Q: What does r2SCAN+rVV10 give for a freestanding HfO2 membrane with (011) faces and 8 cation layers, derived from the polar oIII polymorph (Pca2_1) (P along [001], double-sided H2O adsorption (3 per face) with 1 H⁺ removed at P+ and re-adsorbed at P−, all per 37 Å² cell) (remark: not checked against measurements; the bare film is only metastable; some molecules are loosely bound and turn easily; sensitive to the arrangement of H)?
A: The change in ionization potential relative to the bare film (from the bulk VBM, averaged over both surfaces) is 0.24 eV.